First-principles data

Calculations on polar Pca2₁ HfO2 with cation-site fractions of 6.25% Ca and 6.25% W (stress-free, one Hf28Ca2W2O64 SQS, monodomain, 1 = long axis, 3 = polarization direction with fluorite as the nonpolar reference) with DFT (LDA) (remark: not checked against measurements) yield a piezoelectric strain coefficient d33 of -2.7 pm/V, a piezoelectric strain coefficient d31 of -2.1 pm/V, a piezoelectric strain coefficient d32 of -1.6 pm/V, a piezoelectric strain coefficient d15 of -1.6 pm/V, a piezoelectric strain coefficient d24 of 8.0 pm/V and an effective d33,f of a film clamped by its substrate, along c of -3.96 pm/V.
Calculations on polar orthorhombic (Pca21) Hf0.75Zr0.25O2 with Y on 12.5% of the cation sites and compensating vacancies on 3.12% of the O sites (stress-free, one Hf21Zr7Y4O62 SQS, monodomain, 1 = long axis, 3 = polarization direction with fluorite as the nonpolar reference) with DFT-HSE06 (remark: not checked against measurements) yield a piezoelectric strain coefficient d33 of -0.5 pm/V, a piezoelectric strain coefficient d31 of 0.6 pm/V, a piezoelectric strain coefficient d32 of -2.5 pm/V, a piezoelectric strain coefficient d15 of 2.3 pm/V, a piezoelectric strain coefficient d24 of 7.9 pm/V and an effective d33,f of a film clamped by its substrate, along c of -1.16 pm/V.
Calculations on polar orthorhombic (Pca21) Hf0.75Zr0.25O2 with Ge on 3.12% of the cation sites (stress-free, one quasi-random Hf23Zr8GeO64 cell, single domain, axis 1 the long one and 3 along the polarization as counted from fluorite) with DFT-r2SCAN (remark: not checked against measurements) yield a piezoelectric strain coefficient d33 of -1.8 pm/V, a piezoelectric strain coefficient d31 of -5.7 pm/V, a piezoelectric strain coefficient d32 of -1.7 pm/V, a piezoelectric strain coefficient d15 of -5.4 pm/V, a piezoelectric strain coefficient d24 of 7.7 pm/V and an effective d33,f of a film clamped by its substrate, along c of -3.69 pm/V.
Calculations on wurtzite-structure GaN containing 8.33 at.% strontium and 8.33 at.% hafnium relative to total cations (zero external stress, random alloy modelled by one Ga40Sr4Hf4N48 SQS, no domain walls) with DFT-HSE06 (remark: the same calculation in r2SCAN+rVV10 missed its lab check) yield a piezoelectric strain coefficient d33 of 4.5 pm/V, a piezoelectric strain coefficient d31 of -2.1 pm/V, a piezoelectric strain coefficient d15 of -3.8 pm/V and an effective d33,f of a film clamped by its substrate, along c of 3.03 pm/V.
With DFT (LDA), we obtain for wurtzite AlN with In on 16.7% of the cation sites and La on 16.7% of the cation sites (stress-free, one quasi-random Al32In8La8N48 cell, single domain) (remark: the same calculation in r2SCAN+rVV10 missed its lab check) a piezoelectric strain coefficient d33 of 7.5 pm/V, a piezoelectric strain coefficient d31 of -3.8 pm/V, a piezoelectric strain coefficient d15 of -8.4 pm/V and an effective d33,f of a film clamped by its substrate, along c of 4.79 pm/V.
With DFT (LDA), we obtain for polar orthorhombic (Pca21) HfO2 with C on 3.12% of the anion sites and compensating vacancies on 3.12% of the O sites (stress-free, Hf32C2O60 cell, single domain, axis 1 the long one and 3 along the polarization as counted from fluorite) (remark: not checked against measurements) a piezoelectric strain coefficient d33 of -2.7 pm/V, a piezoelectric strain coefficient d31 of -1.0 pm/V, a piezoelectric strain coefficient d32 of -1.5 pm/V, a piezoelectric strain coefficient d15 of 0.5 pm/V, a piezoelectric strain coefficient d24 of 8.5 pm/V and an effective d33,f of a film clamped by its substrate, along c of -3.62 pm/V.